Calculated properties

rhombohedral NiCo3Si8 [R-3m] / PET-OMat-S (machine-learned potential) / average volume per atom 13 Å³ per atom